Simulation summary

[DFT-PBEsol] Ba2SnTiO6 [P4/mmm], +1.5% biaxial strain in the (110) plane: lattice constant a = 5.748 Å, lattice constant c = 4.134 Å, density = 6.534 g/cm³, mean distance to the nearest neighbour = 2.180 Å, shortest distance from Sn to its first shell of neighbours = 2.064 Å, longest distance from Sn to its first shell of neighbours = 2.113 Å
[HSE03] orthorhombic Mg₃CdSTe₃ [Pmm2]: calculated smallest direct gap = 2.059 eV
[DFT-r2SCAN] monoclinic Ni₃Pd₄Co₃ [Cm]: density of states within about 0.2 eV of the Fermi level = 1.012 states/eV per atom, spin polarisation near the Fermi level = -73.00 %, largest spin moment on one atom = 2.174 μB
[DFT (LDA)] tetragonal InNaCs₂I₆ [P4/mmm]: calculated band gap = 0.00 eV